First-principles data

Task: estimate the HSE06 result for a neutral tellurium-on-selenium antisite defect (site 1 of 2) in ordered ZnSe0.75Te0.25 in Amm2, no. 38 (simulation box of 32 atoms).
Answer: calculated max. energy gap near EF 1.829 eV and calculated HOMO-LUMO gap 1.829 eV

Task: estimate the PBEsol+D3 result for Al2B4N5P in R3.
Answer: directionally averaged hole effective mass (harmonic mean) 1.321 m_0

Task: estimate the HSEsol result for the MgY4Zn2Al(10-10) surface in R-3m, no. 166 (d_slab = 4.4 Å).
Answer: DOS near EF (about ±0.2 eV) 0.874 states/eV per atom

Task: estimate the r2SCAN+rVV10 result for the Mg2In3(10-11) surface in R-3m, no. 166 (d_slab = 11.5 Å).
Answer: DOS near EF (about ±0.2 eV) 0.387 states/eV per atom

Task: estimate the HSE06 result for Cu substituting for Au in NbAu2 in Cmcm (1 in 24).
Answer: DOS near EF (about ±0.4 eV) 0.371 states/eV per atom

Q: What does TASK give for magnesium-site gold (site 2 of 2) in magnesium sulfide in Pmmn, no. 59 (1/24 substitution)?
A: The net spin magnetization integrated over the cell is 1 μB and the maximum local spin moment is 0.328 μB.

Task: estimate the LDA result for silicon-site tin in Mn5Si3-type Zr5Si3 (1/12 substitution) (remark: doubtful: it includes the strain energy of another functional's geometry).
Answer: energy of substitution 0.91 eV

Task: estimate the SCAN+rVV10 result for antimony-site tin in ordered AlAs0.75Sb0.25 in Amm2, no. 38 (1/4 substitution) (remark: doubtful: it includes the strain energy of another functional's geometry).
Answer: energy of substitution 1.21 eV

Q: What does HSE12s give for Ti4MoRh11 in P4/mmm (middle pair) (remark: doubtful: it includes the strain energy of another functional's geometry)?
A: The energy change ΔE on forming the pair from isolated defects is 0.115 eV.

Task: estimate the HSE06 result for the (11-20) surface of PdNiAuIn2 in P3m1 (4.4 Å film).
Answer: work function φ 4.28 eV

Task: estimate the HSE06 result for a neutral tellurium vacancy (site 6 of 8) in Be4CdZn3Te8 in P3m1, no. 156 (simulation box of 48 atoms).
Answer: calculated max. energy gap near EF 1.971 eV and calculated HOMO-LUMO gap 1.971 eV

Task: estimate the r2SCAN+SOC result for a neutral Y vacancy (next to 2 C and 1 N) in Y8C3N in R-3m (24-atom cell, from the pure elements).
Answer: E_f 3.26 eV

Q: What does HSE06 give for a neutral lanthanum vacancy in LaSc3O6 in R3, no. 146 (40-atom supercell, elemental reference states)?
A: The E_f is 13.00 eV.

Task: estimate the r2SCAN result for the La2BiS(10-10) surface in R-3m, no. 166 (d_slab = 7.6 Å).
Answer: mean nearest-neighbor separation 2.949 Å, z_max − z_min of the slab's atomic positions 7.248 Å and minimum distance between any two atoms 2.765 Å

Q: What does TM give for silicon-site aluminum in YAu2Si2 in I4/mmm, no. 139 (1/10 substitution) (remark: doubtful: it includes the strain energy of another functional's geometry)?
A: The energy of substitution is -0.02 eV.

Task: estimate the HSE06 result for aluminum-site lead (next to 3 C) in Al6C3N2 in R-3m, no. 166 (1/18 substitution) (remark: doubtful: it includes the strain energy of another functional's geometry).
Answer: energy of substitution 5.51 eV